| Crystal | Case | Functional | Remark | Bond length N-H (q = 0) [Å] | Harmonic ν(N-H) at charge state 0 [cm-1] | Anharmonic N-H stretch wavenumber, charge state 0 [cm-1] | Harmonic N-D bond-stretching wavenumber, charge state q = 0 [cm-1] | Anharmonic N-D LVM wavenumber, q = 0 [cm-1] |
|---|---|---|---|---|---|---|---|---|
| a Ga dangling bond (backed by three N) with added NH2 near the interface of SiO2 on the polar faces of Al0.25Ga0.75N | 0.6 Å into the Al0.25Ga0.75N from interface 1, the metal face, (0001), of Al0.25Ga0.75N against SiO2 | DFT (r2SCAN) | one site in one model; the passivant also bonds to other atoms; its depth differs with its charge; this method missed its lab check | 1.020 | 3408 | 3238 | 2490 | 2399 |